Within SevenNet-l3i5 (machine-learned potential), H6 Ir1 Zn1 (R-3, No. 148) (remark: doubtful: it relaxed to a cell whose proportions differ from the given one's by over 8%) is found to have a Hill-averaged shear modulus G_H of 16.37 GPa, a Hill Young's modulus E_H of 41.25 GPa, an elastic tensor component C11 of 50.72 GPa, an elastic tensor component C12 of 16.07 GPa, an elastic tensor component C13 of 17.10 GPa and an elastic tensor component C33 of 56.37 GPa.
I4 Rb1 Tl3 (Cmmm, No. 65) was studied in AM05, where its Hill-averaged shear modulus G_H equals 5.89 GPa, its Hill Young's modulus E_H equals 15.43 GPa, its Hill-averaged Poisson ratio equals 0.310, its speed of sound (longitudinal, polycrystalline) equals 1.964 km/s and its shear sound speed (polycrystalline) equals 1.030 km/s.